Compound; Space group; Case; Theory; Remark; Result
amorphous Ta2O5 with 4.7 OH per nm²; -; "tetrakis(dimethylamido)hafnium adsorbed on a full inhibitor layer of (dimethylamino)trimethylsilane (bound by SiMe3(NMe2) + H* → SiC3H9* + C2H7N; 3.9 per nm²), less one molecule per cell,, 1.27 nm² cell, gas at 10 Pa"; transition-state theory on rev-vdW-DF2//r2SCAN+rVV10; "not checked against measurements; one patch of a glass that a learned potential made; the slab has a lower form; with estimated vibrations"; common logarithm of the fraction of sites occupied by the intact molecule at equilibrium at 250 °C, disregarding reactions -10.7
IGZO; No. 10; vacancy on the Ga sublattice, with its cations ordered, net spin 1 μB at charge 0 and 0 μB at charge -1; r2SCAN; "one charge is never the lowest (negative U); the same atoms are lower as another defect; the spin is unsure; such energies were too low in their lab check"; "vertical optical transition energy for electron ionization at q = -1 1.67 eV; classical (Franck-Condon) emission energy for radiative hole capture at charge -1 0.13 eV"
diamond (Fd-3m) with 0.781% of the C atoms replaced by N (1.4×10²¹ cm⁻³); -; periodic array of neutral dopants, at the undoped r2SCAN lattice, site symmetry 3m, no spin-orbit coupling; LAK on r2SCAN geometries; not checked against measurements; "computed mean energy of the in-gap dopant band (majority spin, VBM = 0) 2.40 eV; computed lower edge of the majority-spin in-gap impurity band relative to the VBM 2.16 eV; computed E_top − E_VBM of the majority-spin in-gap impurity band 2.55 eV; fractional occupation of the majority-spin impurity band in the band gap 100 %; N-projected weight of the in-gap impurity band (majority spin) 27 %; projection of the spin-up (majority) in-gap impurity band onto the atoms adjacent to N 48 %"
a-SiO₂ surface, OH coverage 4.1 nm⁻²; -; "reaction O-H* + O-WF5* → (O)2WF4* + HF (later ligand exchange; following O-H* + WF6 → O-WF5* + HF; the grafted W is bonded to one O of the surface), 1.45 nm² cell"; RPBE//r2SCAN+rVV10; "r2SCAN+rVV10 missed its lab check on barriers; one patch of a glass that a learned potential made"; "activation barrier 1.49 eV; reverse activation energy from the adsorbed products 0.81 eV"
VOCl₃ + N₂H₄ → V(NH₂NH)(OH)Cl₃ (addition, gas phase); -; -; r2SCAN-D4//ωB97X-D3(BJ); not checked against measurements; ΔH‡(298 K) relative to separated reactants on the singlet surface 60.2 kJ/mol
interstitial F in amorphous In-Ga-Zn oxide (In:Ga:Zn = 1:1:2); -; at a site where it rests at charge -1 as a fluoride ion, with F bonded to Zn at 2.03 Å, Zn at 2.14 Å, In at 2.20 Å, Fermi level at the conduction band minimum, against ½F2; r2SCAN; "a learned potential made the glass; not checked against measurements; one site in one model"; defect formation energy E^f[X^q] for q = -1 -3.74 eV
W (110), bare; -; "HfCl4 adsorbed on a full inhibitor layer of 1,3-diisopropylimidazol-2-ylidene (bound by IiPr → C9H15N2* + ½ H2; 1.3 per nm²), 1.48 nm² cell"; transition-state theory on r2SCAN+rVV10; "not checked against measurements; with estimated vibrations"; "activation energy for molecular desorption from the Arrhenius equation at 250 °C 2.30 eV; log10 A (s⁻¹), molecular desorption, 250 °C 18.3; log10 of the molecular desorption rate constant in s⁻¹ at 150 °C -9.1; log10 of the molecular desorption rate constant in s⁻¹ at 250 °C -3.9; log10 of the molecular desorption rate constant in s⁻¹ at 350 °C -0.3"
wurtzite AlN doped with 8.33% Lu on the cation sites; -; (0001) film at +2% biaxial strain, one quasi-random Al44Lu4N48 cell; PBEsol; the same calculation in r2SCAN+rVV10 missed its lab check; kt2 (electromechanical coupling) 16.9 %